First-principles data

Q: What does HSE give for substitutional Re on the In site in freestanding InSe monolayer?
A: The most stable charge state for E<sub>F</sub> at midgap is 0.00 e, the q<sub>max</sub> (stable charge states) is 1 e and the minimum stable charge state is -1 e.

Task: estimate the r²SCAN result for a Si₂Ge≡Si• defect at the SiO<sub>2</sub>/Si<sub>0.5</sub>Ge<sub>0.5</sub>(001) interface, Si<sub>0.5</sub>Ge<sub>0.5</sub> pseudomorphic to Si (0.8 Å into the Si0.5Ge0.5 from interface 2, total charge +1, reaction: Si-H + H in a bond of the channel → bare Si + H2) (remark: one path at one site in one model; the reactants have a lower arrangement; the same calculation in HSE06 missed its lab check).
Answer: E<sub>a</sub>,fwd 0.80 eV and energy of the final state relative to the initial state 0.38 eV

Q: What does HSE give for Si substituting for Ga next to Li substituting for Ga in wurtzite gallium nitride (charge 0, spin 1/2, about Cs symmetry, nucleus: N with 4 Ga at 1.95 Å, 3.0 Å from the atom with the most spin)?
A: The isotropic ¹⁴N hfcc is 3.92 MHz, the axial part b of the ¹⁴N hyperfine interaction (A∥ = a<sub>iso</sub> + 2b) is 2.51 MHz, the e²Qq/h (¹⁴N) is 0.28 MHz, the electric field gradient asymmetry parameter is 0.29, the net unpaired spin inside the atomic Voronoi polyhedron is 0.044 electrons and the s contribution to the site's PAW-sphere spin magnetisation is 0.002 electrons.

Task: estimate the r2SCAN with half a core hole result for an O atom (neighbours Zn at 1.90 Å (which has 4 O), Zn at 1.90 Å (4 O), Zn at 2.00 Å (4 O), Zn at 2.05 Å (4 O)) in amorphous In-Ga-Zn oxide (In:Ga:Zn = 5:1:6) (defect-free, quenched sample 6, 1 eV broadening, energy scale calibrated to ZnO's measured peak) (remark: not checked against measurements; a learned potential made the glass).
Answer: O K-edge absorption intensity at the top of peak 1 of 4 (as a cross section) 0.98 Mb, σ<sub>peak</sub> (O K-edge, 2nd of 4 peaks) 1.18 Mb, photoabsorption cross-section σ at the 3rd of 4 O K-edge peaks 0.53 Mb and oxygen K-edge X-ray absorption cross section at peak 4 of 4 0.56 Mb

Q: What does GGA-PBEsol give for non-polar orthorhombic (Pbcn) Hf0.5Zr0.5O2 with S on 6.25% of the anion sites (cell and ions relaxed to zero stress, single Hf<sub>16</sub>Zr<sub>16</sub>O<sub>60</sub>S<sub>4</sub> SQS cell) (remark: not checked against measurements)?
A: The shortest edge length of the pseudo-cubic unit cell is 5.049 Å, the median of the three pseudocubic lattice parameters is 5.225 Å and the long-axis lattice parameter of the pseudocubic cell is 5.676 Å.

Task: estimate the harmonic transition-state theory on RPBE//rev-vdW-DF2 result for TiF<sub>4</sub>* → TiF<sub>3</sub>* + F* on the Al-terminated Al<sub>3</sub>Ti(110) surface with 7.1 CH<sub>3</sub>/nm² preadsorbed (supercell area of 1.4 nm²) (remark: the surface itself rearranges; the layer rearranges into a lower form than its reference; an adsorbed state may be short-lived; the layer has a lower arrangement that the search missed; counts from the reactant's rearranged layer; the top may be too high, as its layer is in a higher form than the reactant's; the search may have missed a lower arrangement of the layer; the layer is metastable; may be too fast, as any rise to the separated fragments isn't counted; the reactant is unbound in this method, so this means little).
Answer: log10(k<sub>f</sub>/s⁻¹) at 200 °C -1.1, log10(k<sub>f</sub>/s⁻¹) at 300 °C 1.2 and log10(k<sub>f</sub>/s⁻¹) at 400 °C 2.9

Q: What does LAK on r2SCAN geometries give for an O atom (bonded to 1 Ga and 2 Zn; 2.71 Å from the defect) at an O vacancy holding one H (charge -1; as H on metal; the missing O was bonded to 4 Zn; nearest metals Zn at 1.8 Å, Zn at 1.8 Å, Zn at 2.0 Å, Zn at 2.2 Å and Ga at 3.1 Å) in amorphous gallium zinc oxide with an atomic Ga:Zn ratio of 1:2 (remark: such values missed their lab check; a learned potential made the glass; it may ionize in a larger cell; metals trap two of the electrons, and in HSE06 such forms are almost never as stable as charge +1; the sign means little, as η is near 1)?
A: The C_Q(¹⁷O) is 4.53 MHz.

Task: estimate the r²SCAN result for Si-site N complexed with H in the vicinity of the Si(001)–Si<sub>4</sub>O<sub>5</sub>N<sub>2</sub> interface (2.1 angstroms inside the silicon from interface 1) (remark: one site in one model; includes a wider rearrangement of the stack; the defect moves or rebonds away from this site; its rebonding leaves an atom further out short of a bond; its depth differs with its charge; not checked against measurements).
Answer: dissociation energy for release of a free H atom, defect charge q = -1 in both initial and final states 2.16 eV

Q: What does collision-limit rate theory on r2SCAN-D4//ωB97X-D3(BJ) give for the gas-phase protolysis ScBr3 + (CH3)3CNH2 → Sc((CH3)3CNH)Br2 + HBr (remark: the same calculation in ωB97M-V missed its lab check on rates; no saddle was found, and the real rate may be far lower; the pair may be trapped as a complex)?
A: The upper limit to log₁₀ k at 100 °C (high-pressure limit, k in cm³ molecule⁻¹ s⁻¹) is -22.5, the upper limit to log₁₀ k at 200 °C (high-pressure limit, k in cm³ molecule⁻¹ s⁻¹) is -20.0, the upper limit to log₁₀ k at 300 °C (high-pressure limit, k in cm³ molecule⁻¹ s⁻¹) is -18.4 and the upper limit to log₁₀ k at 400 °C (high-pressure limit, k in cm³ molecule⁻¹ s⁻¹) is -17.2.

Q: What does DD-PBE0 on HSE06 geometries give for Ca on Al's site next to Mg on Al's site in wurtzite AlN in P63mc (charge 0, spin 1, about Cs symmetry, nucleus: N with 4 Al at 1.86 to 1.90 Å, 2.79 Å from the atom with the most spin, mean of 2 alike) (remark: the ground state is unsure)?
A: The isotropic ¹⁴N hfcc is 1.73 MHz, the axial part b of the ¹⁴N hyperfine interaction (A∥ = a<sub>iso</sub> + 2b) is 1.74 MHz and the net unpaired spin inside the atomic Voronoi polyhedron is 0.060 electrons.

Q: What does TASK on r2SCAN+rVV10 geometries give for 2H-MoS<sub>2</sub>:Fe (P63/mmc, [Fe] = 7.7×10²⁰ cm⁻³, 4.17% of Mo sites) (bulk layered, fixed cell of the undoped crystal (r2SCAN+rVV10), periodic neutral dopants, C2v site, SOC excluded) (remark: not checked against measurements; another form is close in energy, and other methods may prefer it)?
A: The shift on doping of the fourth-lowest level into which the conduction band edge splits (minority spin) is 0.215 eV and the spectral weight of the fourth-lowest level into which the conduction band edge splits (minority spin) is 14 %.

Q: What does r2SCAN+rVV10//rev-vdW-DF2 give for AlCpCl2 adsorbed on Al-terminated Ni2Al3(10-11) (remark: the same calculation in rev-vdW-DF2 missed its lab check on binding energies)?
A: The adsorption Gibbs free energy ΔG<sub>ads</sub>(T, p) at T = 200 °C and p = 10 Pa, harmonic approximation is -1.18 eV, the adsorption Gibbs free energy ΔG<sub>ads</sub>(T, p) at T = 300 °C and p = 10 Pa, harmonic approximation is -0.93 eV and the adsorption Gibbs free energy ΔG<sub>ads</sub>(T, p) at T = 400 °C and p = 10 Pa, harmonic approximation is -0.68 eV.